Simulation summary

Task: estimate the SevenNet-0 (machine-learned potential) result for Cs4Ta3NbO12 [Im-3m].
Answer: G_VRH 113.1 GPa, Hill-averaged Young's modulus 279.2 GPa, elastic tensor component C11 339.8 GPa, elastic tensor component C12 92.59 GPa, elastic tensor component C44 106.6 GPa and VRH Poisson's ratio 0.234

Task: estimate the r²SCAN result for La6InGa [P-6m2] (at 3 GPa).
Answer: a-axis length 7.096 Å, c 5.394 Å, theoretical density 7.187 g/cm³, average nearest-neighbour interatomic distance 3.255 Å, shortest Ga–neighbor distance in the first coordination shell 3.272 Å and longest Ga–X distance (X = first-shell neighbor) 3.551 Å

Q: What does PBEsol+SOC give for Pt2CoAl2 [I4/mmm]?
A: The electronic DOS in a window of about ±0.2 eV centered on the Fermi energy is 0.921 states/eV per atom, the maximum site-projected spin moment is 1.604 μ_B and the magnitude of the largest atomic orbital magnetic moment is 0.039 μ_B.

Task: estimate the MACE-MPA-0 (machine-learned potential) result for FeSn4 [P4/mcc] (remark: without LO-TO splitting).
Answer: maximum zone-center phonon frequency (no LO-TO splitting) 164 cm^-1

Task: estimate the r²SCAN result for InSn2Sb3 [Cmcm].
Answer: formation energy per atom 0.00 eV per atom

Task: estimate the MACE-MPA-0+D3(BJ) (machine-learned potential) result for Ca2SiSe4 [P21/m].
Answer: formation energy per atom -1.37 eV per atom

Task: estimate the PBEsol result for Sc6As4TeS [C2/m].
Answer: average volume per atom 20.1 Å^3/atom

Task: estimate the r²SCAN result for Ta5W4Mo [P4/mmm] (+3% uniaxial strain along [110]).
Answer: a-axis length 3.251 Å, c 16.01 Å, theoretical density 17.06 g/cm³, average nearest-neighbour interatomic distance 2.758 Å, shortest W–neighbor distance in the first coordination shell 2.759 Å and longest W–X distance (X = first-shell neighbor) 2.846 Å

Q: What does MACE-MPA-0 (machine-learned potential) give for Co4PdFe [Pmm2]?
A: The G_VRH is 76.97 GPa, the Hill-averaged Young's modulus is 200.3 GPa, the VRH Poisson's ratio is 0.301, the longitudinal wave velocity of the polycrystalline aggregate is 5.446 km/s, the S-wave velocity of the polycrystalline material is 2.904 km/s and the ΘD (elastic) is 421.1 K.

Q: What does rev-vdW-DF2 give for ZrPt2Se6 [C2/m] (remark: doubtful: the gap is so narrow that the bands may be inverted)?
A: The me* is 0.58 m_0.

Task: estimate the r2SCAN+D3(BJ) result for 4Hb-TaS2 (+1.5% biaxial strain in the (0001) plane).
Answer: a-axis length 3.392 Å, c 23.66 Å, theoretical density 6.903 g/cm³, average nearest-neighbour interatomic distance 2.477 Å, shortest S–neighbor distance in the first coordination shell 2.470 Å and longest S–X distance (X = first-shell neighbor) 2.484 Å
In the lab, unstrained TaS2 (4Hb, P63/mmc) shows a = 3.332, c = 23.62 Å. In the lab, unstrained TaS2 (hexagonal) shows a density of 6.86 g/cm³ (298 K).

Task: estimate the PBEsol result for Ti2Ta3Hf3 [Immm].
Answer: electronic DOS in a window of about ±0.2 eV centered on the Fermi energy 1.794 states/eV per atom

Task: estimate the LDA result for Sc2ZrIn [P4/mmm].
Answer: average volume per atom 21.5 Å^3/atom

Task: estimate the r²SCAN result for Al2TeO6 [P-31m].
Answer: average volume per atom 9.2 Å^3/atom

Q: What does PBEsol+SOC give for B2 MnNi [Pm-3m]?
A: The electronic DOS in a window of about ±0.2 eV centered on the Fermi energy is 0.764 states/eV per atom, the maximum site-projected spin moment is 3.414 μ_B and the magnitude of the largest atomic orbital magnetic moment is 0.047 μ_B.

Q: What does PBEsol give for Ni3GaC [Pm-3m]?
A: The VRH Poisson's ratio is 0.354, the longitudinal wave velocity of the polycrystalline aggregate is 6.223 km/s, the S-wave velocity of the polycrystalline material is 2.958 km/s and the ΘD (elastic) is 453.7 K.

Q: What does r²SCAN give for CdZnGe2As4 [I-4] (-0.8% uniaxial strain along [001])?
A: The elastic strain energy is 0.305 meV atom⁻¹ and the stress along the uniaxial loading direction (positive for tension) is -0.488 GPa.

Q: What does LDA (VWN) give for Kr [P63/mmc] (remark: doubtful)?
A: The hole conductivity effective mass (directional harmonic mean) is 3.028 m_0.

Q: What does MACE-MPA-0 (machine-learned potential) give for K3Na2AuO2Te [P-4m2] (+2% biaxial strain in the (001) plane)?
A: The average volume per atom is 28.3 Å^3/atom.

Q: What does MS1 give for La4PdO7 [C2/m] (+1% uniaxial strain along [001], other dimensions held)?
A: The computed minimum direct energy gap is 1.407 eV.

Task: estimate the LDA result for LiAgAl2Se4 [I-42m] (remark: doubtful: it includes the strain energy of another functional's geometry).
Answer: formation energy per atom -0.80 eV per atom

Q: What does PET-OMAD-S (machine-learned potential) give for Rh7Ag [Fm-3m]?
A: The B0 is 268 GPa.

Task: estimate the LDA result for Rh [Fm-3m].
Answer: electronic DOS in a window of about ±0.2 eV centered on the Fermi energy 1.242 states/eV per atom and ⟨vF⟩ 6.385 10⁵ m/s

Q: What does PBEsol give for IrCo2PdGa4 [R-3m]?
A: The electronic DOS in a window of about ±0.2 eV centered on the Fermi energy is 0.438 states/eV per atom, the spin polarization near the Fermi level is -6.54 %, the G_VRH is 55.44 GPa, the Hill-averaged Young's modulus is 151.6 GPa, the elastic tensor component C11 is 276.1 GPa and the elastic tensor component C12 is 154.8 GPa.

Task: estimate the PET-OMat-S (machine-learned potential) result for V2Ti3Hf2N7 [R3m] (remark: without LO-TO splitting).
Answer: maximum zone-center phonon frequency (no LO-TO splitting) 569 cm^-1

Task: estimate the r²SCAN result for MgCrF5 [C2/c] (spins up-down-up-down).
Answer: magnetic moment per atom 0.00 μB per atom

Task: estimate the LDA result for BaAgPO4 [P-42c] (remark: doubtful: it includes the strain energy of another functional's geometry).
Answer: formation energy per atom -2.24 eV per atom

Task: estimate the LDA result for Ga4NAs2Sb [R3m].
Answer: electronic DOS in a window of about ±0.2 eV centered on the Fermi energy 0.091 states/eV per atom

Q: What does LDA give for CaMg2Hf9C3 [P-3m1] (remark: doubtful: it includes the strain energy of another functional's geometry)?
A: The formation energy per atom is -0.21 eV per atom.

Q: What does PBEsol give for TaAgCu4 [F-43m]?
A: The average volume per atom is 13.0 Å^3/atom.

Q: What does HSE06 give for CsPCl6 [F-43m]?
A: The computed minimum direct energy gap is 3.262 eV, the G_VRH is 1.53 GPa, the Hill-averaged Young's modulus is 4.13 GPa, the elastic tensor component C11 is 5.73 GPa, the elastic tensor component C12 is 4.03 GPa and the elastic tensor component C44 is 2.26 GPa.

Task: estimate the r²SCAN result for LuPt5As [P4/mmm].
Answer: average volume per atom 16.8 Å^3/atom